Calculated properties

PBE0@PBE predicts that HNaO<sub>4</sub>Se in P2<sub>1</sub>/c, #14 (on the lattice of NaHSO4) has a calculated band gap of 6.74 eV.
DFT (PBE) gives CoGeLi<sub>2</sub>O<sub>4</sub> in P2/m, #10 (-1% uniaxial strain along [010]) (remark: doubtful: the gap is so narrow that the bands may be crossed or inverted) a calculated band gap of 0.13 eV.
DFT (PBE) predicts that AsGa<sub>4</sub>Sb<sub>3</sub> in Cm, #8 (-1% biaxial strain in the (001) plane) has a calculated band gap of 0.00 eV. Experimentally, unstrained GaAs0.25Sb0.75 (alloy, F-43m) has a band gap of 0.68 eV (polycrystal, 300 K, optical).
r2SCAN meta-GGA predicts that InPO3 in R3m has a calculated band gap of 1.37 eV.
r²SCAN+rVV10 predicts that Bi<sub>2</sub>Ge<sub>2</sub>STe<sub>4</sub> in R3m, #160 has a calculated band gap of 0.63 eV.
HSE06@PBE predicts that O<sub>6</sub>PbSn<sub>2</sub>Sr in I-42m, #121 (-1.5% uniaxial strain along [110]) has a calculated band gap of 2.46 eV.
r²SCANh predicts that HfO<sub>8</sub>Ti<sub>2</sub>Zr in Imm2, #44 (+1.6% biaxial strain in the (001) plane) has a calculated band gap of 3.65 eV.
r²SCAN0 gives Mg3ZnS4 in Pm-3m (-2.25% biaxial strain in the (001) plane) (remark: doubtful: the step to a band edge, which was taken from another method's bands, may not hold here) a calculated band gap of 2.16 eV.
PBE+D3(BJ) gives a freestanding sheet of GaIn<sub>2</sub>Se<sub>4</sub> (+3% biaxial strain in its plane) a calculated band gap of 0.00 eV.
DFT (PBE) predicts that AlN<sub>3</sub>ScY in P3m1, #156 has a calculated band gap of 0.31 eV.
DFT (PBEsol) gives tetragonal PbTiO3 in P4mm a calculated band gap of 1.69 eV.
DFT-LDA predicts that O<sub>6</sub>SnSr<sub>2</sub>Ti in I4/m, #87 (at 2 GPa) has a calculated band gap of 3.11 eV.